Calculated properties

Formula & Space group & System & Functional & Result \\
\hline
LaY$_5$As$_6$ & C2/m & neutral Va$_{\mathrm{Y}}$ defect (site 2 of 3), supercell of 36 atoms & N12 & density of states within about 0.4 eV of the Fermi level 0.319 states/eV per atom \\
Mg$_2$VIn$_3$S$_8$ & R$\bar{3}$m & neutral Va$_{\mathrm{S}}$ defect (next to 2 In, 1 Mg and 1 V), supercell of 28 atoms & hybrid DFT (HSE06) & density of states within about 0.4 eV of the Fermi level 0.016 states/eV per atom; net spin moment of the cell 6 μB; largest spin moment on one atom 2.545 μB \\
WAl12 & Im-3 & Hg substituting for Al, 1 in 24 & DFT (r2SCAN) & density of states within about 0.4 eV of the Fermi level 0.356 states/eV per atom \\
Sc$_4$Ir$_7$Ge$_6$ & Im$\bar{3}$m & Ag$_{\mathrm{Ir}}$ defect (6-fold site), doped with 7.14% silver & hybrid DFT (HSE06) & density of states within about 0.4 eV of the Fermi level 0.305 states/eV per atom \\
SrCu$_3$O$_4$ & Pm$\bar{3}$n & In$_{\mathrm{Cu}}$ defect, 1-in-12 replacement & DFT (r2SCAN) & density of states within about 0.4 eV of the Fermi level 0.370 states/eV per atom \\
RuRh3 & Pm-3m & - & DFT-PBEsol & density of states within about 0.4 eV of the Fermi level 1.240 states/eV per atom \\
W$_3$MoCrN$_5$ & P3m1 & Ta$_{\mathrm{W}}$ defect (site 2 of 3), 1-in-12 replacement & rVV10 & density of states within about 0.4 eV of the Fermi level 0.640 states/eV per atom \\
Rh$_2$Cu & P$\bar{3}$m1 & - & DFT (r2SCAN) & density of states within about 0.4 eV of the Fermi level 1.157 states/eV per atom \\